Calculated properties

Y3RhAg (space group C2/m, no. 12); DFT (r2SCAN); first-neighbor distance r(Ag–Ag) 2.67 angstrom; shortest Y–Rh bond length 2.83 angstrom
NaInW2O8 (space group P2/c, no. 13); DFT (r2SCAN); VB1–VB2 splitting 0.04 eV
BaIr2 (space group P6/mmm); DFT (r2SCAN); density of electronic states at εF 1.01 per eV per atom
WPd2Pt (space group P4mm, no. 99); DFT (r2SCAN); ωp 6.44 eV; root-mean-square Fermi velocity 5.60 ×10⁵ m/s; ρλ 7.20 ×10⁻¹⁶ Ω m²; minimum plasma frequency 5.14 eV; Drude plasma energy (maximum over directions) 7.00 eV; resistivity × MFP along the best axis 6.26 ×10⁻¹⁶ Ω m²
ZrTi4Co5 (space group P4/mmm, no. 123); DFT (r2SCAN); resistivity–mean free path product along the worst axis 24.0 ×10⁻¹⁶ Ω m²; spin polarization of the current 54 %
MgUF5 (space group C2/c, no. 15); r2SCAN+U; shortest Mg–F bond length 1.94 angstrom; shortest U–F bond length 2.27 angstrom
Sc2HfIr3Ge3 (space group Amm2, no. 38); DFT (r2SCAN); K0 188 GPa
RbPbVCl6 (space group P312, no. 149); r2SCAN+U+rVV10; abs(m_spin) on V (SOC) 1.76 Bohr magnetons; net μ_spin (SOC) 2.00 μB per formula unit